Computed values

elementary step Al(CH3)3Cl* → Al(CH3)2Cl* + CH3* on CoAl(110) with mixed Al/Co termination | optB88-vdW//rev-vdW-DF2 (remark: the same calculation in rev-vdW-DF2 missed its lab check; no saddle, as the path falls straight to the products; further bonds break past the saddle) | energy of the highest point on the proposed path relative to the adsorbed reactant: 0.42 eV
reaction Al(acac)(CH3)2* → Al(acac)(CH3)* + CH3* on Mo(321), acac: acetylacetonate | optB88-vdW//rev-vdW-DF2 (remark: the same calculation in rev-vdW-DF2 missed its lab check; a stray imaginary mode, so a lower structure may lie near; the barrier may be far too high, as the path may not begin at the reactant's lowest pose; no saddle was found on the path) | energy of the highest point on the proposed path relative to the adsorbed reactant: 0.84 eV | E_max of the proposed path vs. gas-phase reactant: -2.62 eV
dissociation of adsorbed Al(CH3)2I into adsorbed Al(CH3)I and CH3 on the Al-terminated Al3Ta(110) surface | optB88-vdW//rev-vdW-DF2 (remark: the same calculation in rev-vdW-DF2 missed its lab check; no saddle was found on the path; the top lies below the separated reactants or products) | energy of the highest point on the proposed path relative to the adsorbed reactant: 0.01 eV | E_max of the proposed path vs. gas-phase reactant: -1.57 eV
reaction O2* → 2 O* on Ru/Si-terminated CsCl-type RuSi(110) | r²SCAN+rVV10//rev-vdW-DF2 (remark: the same calculation in rev-vdW-DF2 missed its lab check; it probably has a faster way to split; no saddle was found on the path) | energy of the highest point on the proposed path relative to the adsorbed reactant: 0.00 eV | E_max of the proposed path vs. gas-phase reactant: -1.55 eV
reaction Al(Me-amd)(CH3)* → Al(CH3)* + Me-amd* on Ru(10-15), Me-amd: N,N'-dimethylacetamidinate | rev-vdW-DF2 (remark: this method missed its lab check; no saddle, as the path falls straight to the products) | energy of the highest point on the proposed path relative to the adsorbed reactant: 0.05 eV
loss of one Br atom from adsorbed AlH(CH3)2Br to the Al/Sc-terminated Al3Sc(111) surface, leaving AlH(CH3)2* and Br* | optB88-vdW//rev-vdW-DF2 (remark: the same calculation in rev-vdW-DF2 missed its lab check; no saddle, as the path falls straight to the products) | energy of the highest point on the proposed path relative to the adsorbed reactant: 0.05 eV
dissociation of adsorbed SiH2N(CH3)2 to adsorbed N(CH3)2 and SiH2 on Sc/Si-terminated ScSi(010) (c < a < b setting) | RPBE//rev-vdW-DF2 (remark: the program warned about an electronic state; no saddle, as the path falls straight to the products) | energy of the highest point on the proposed path relative to the adsorbed reactant: 0.34 eV
the reaction Mo(CH3NCH2)* → Mo* + CH3NCH2* on Si-terminated tetragonal MoSi2(112) | RPBE//rev-vdW-DF2 (remark: no saddle was found on the path) | energy of the highest point on the proposed path relative to the adsorbed reactant: 1.36 eV
loss of one Cl atom from adsorbed AlHCl2 to the Al/Ni-terminated NiAl(110) surface, leaving AlHCl* and Cl* | optB88-vdW//rev-vdW-DF2 (remark: the same calculation in rev-vdW-DF2 missed its lab check; no saddle was found on the path) | energy of the highest point on the proposed path relative to the adsorbed reactant: 0.51 eV | E_max of the proposed path vs. gas-phase reactant: -1.34 eV
reaction Ni(dmap)* → Ni* + dmap* on Ni(111), dmap: 1-dimethylamino-2-propoxide | optB88-vdW//rev-vdW-DF2 (remark: the same calculation in rev-vdW-DF2 missed its lab check; close to its periodic image, so may depend on the cell's size; no saddle, as the path falls straight to the products) | energy of the highest point on the proposed path relative to the adsorbed reactant: 0.75 eV
the reaction AlHF* → AlF* + H* on Al-terminated γ-TiAl(110) | r²SCAN+rVV10//rev-vdW-DF2 (remark: the same calculation in rev-vdW-DF2 missed its lab check; no saddle was found on the path; the slab's lower magnetic state isn't used) | energy of the highest point on the proposed path relative to the adsorbed reactant: 0.21 eV
cleavage of bromine from surface-bound SiBr2CH3, with SiBrCH3 and Br both staying adsorbed, on NbSi2(10-12) terminated by silicon | optB88-vdW//rev-vdW-DF2 (remark: the same calculation in rev-vdW-DF2 missed its lab check; no saddle, as the path falls straight to the products) | energy of the highest point on the proposed path relative to the adsorbed reactant: 0.11 eV
scission of chemisorbed Ni(CO) into adsorbed Ni and adsorbed CO on Si-terminated NiSi2(111) | RPBE//rev-vdW-DF2 (remark: no saddle was found on the path) | energy of the highest point on the proposed path relative to the adsorbed reactant: 1.38 eV
the reaction Rh(CO)4* → Rh(CO)3* + CO* on Rh(111) | optB88-vdW//rev-vdW-DF2 (remark: the same calculation in rev-vdW-DF2 missed its lab check; a ligand is bound by another atom than usual; no saddle, as the path falls straight to the products) | energy of the highest point on the proposed path relative to the adsorbed reactant: 0.01 eV
the reaction SiH2CH2CHCH2* → CH2CHCH2* + SiH2* on Si-terminated MnP-type RhSi(011) (axes b < a < c) | optB88-vdW//rev-vdW-DF2 (remark: the same calculation in rev-vdW-DF2 missed its lab check; no saddle, as the path falls straight to the products) | energy of the highest point on the proposed path relative to the adsorbed reactant: 0.33 eV
reaction SiI3* → SiI2* + I* on Si-terminated ZrSi2(021) (axes c < a < b) | RPBE//rev-vdW-DF2 (remark: no saddle, as the path falls straight to the products; the top lies below the separated reactants or products) | energy of the highest point on the proposed path relative to the adsorbed reactant: -0.04 eV
*Al(CH3)3Cl → *Al(CH3)3 + *Cl on theta-CuAl2(001) (Al-terminated) | optB88-vdW//rev-vdW-DF2 (remark: the same calculation in rev-vdW-DF2 missed its lab check; no saddle, as the path falls straight to the products) | energy of the highest point on the proposed path relative to the adsorbed reactant: 0.28 eV
reaction Ti(N(CH3)2)2(NH3)Cl* → Ti(N(CH3)2)2Cl* + NH3* on N/Ti-terminated TiN(100) | rev-vdW-DF2 (remark: this method missed its lab check; no saddle was found on the path) | energy of the highest point on the proposed path relative to the adsorbed reactant: 0.32 eV
reaction Zn(Me-amd)(C2H5)* → Zn(C2H5)* + Me-amd* on Ir(111), Me-amd: N,N'-dimethylacetamidinate | r²SCAN+rVV10//rev-vdW-DF2 (remark: the same calculation in rev-vdW-DF2 missed its lab check; no saddle was found on the path) | energy of the highest point on the proposed path relative to the adsorbed reactant: 0.16 eV | E_max of the proposed path vs. gas-phase reactant: -3.45 eV
TiSi2(131) surface step SiH2I(ad) → SiH2(ad) + I(ad) (Strukturbericht C54, Si/Ti-terminated, cell edges a < b < c) | rev-vdW-DF2 (remark: this method missed its lab check; no saddle was found on the path) | energy of the highest point on the proposed path relative to the adsorbed reactant: 0.00 eV
reaction Si2H6* → SiH3SiH2* + H* on Ni/Si-terminated NiSi(111) precovered with 1.9 acac per nm², 1.54 nm² cell, acac: acetylacetonate | optB88-vdW//rev-vdW-DF2 (remark: the same calculation in rev-vdW-DF2 missed its lab check on clean surfaces' barriers; getting through the layer probably has a higher barrier; no saddle, as the path falls straight to the products) | energy of the highest point on the proposed path relative to the adsorbed reactant: 0.12 eV | energy at the proposed path's maximum minus that of the non-interacting adsorbed products: 1.08 eV | E_max of the proposed path vs. gas-phase reactant: -0.46 eV
elementary step Rh(C2H4)(PF3)2* → Rh(PF3)2* + C2H4* on RhAl(110) with mixed Al/Rh termination | r²SCAN+rVV10//rev-vdW-DF2 (remark: the same calculation in rev-vdW-DF2 missed its lab check; no saddle was found on the path) | energy of the highest point on the proposed path relative to the adsorbed reactant: 0.32 eV
reaction Ru(Me-amd)(CO)2* → Ru(CO)2* + Me-amd* on Al-terminated RuAl(100), Me-amd: N,N'-dimethylacetamidinate | r²SCAN+rVV10//rev-vdW-DF2 (remark: the same calculation in rev-vdW-DF2 missed its lab check; no saddle, as the path falls straight to the products) | energy of the highest point on the proposed path relative to the adsorbed reactant: 0.28 eV
reaction W(C6H6)2* → W(cyclo[CCHCHCHCHCH])(C6H6)* + H* on Si-terminated tetragonal WSi2(112) | optB88-vdW//rev-vdW-DF2 (remark: the same calculation in rev-vdW-DF2 missed its lab check; the barrier may be too low, as DFT didn't follow the whole path; the barrier may be far too high, as the path may not begin at the reactant's lowest pose; no saddle, as the path falls straight to the products) | energy of the highest point on the proposed path relative to the adsorbed reactant: 0.47 eV | E_max of the proposed path vs. gas-phase reactant: -0.90 eV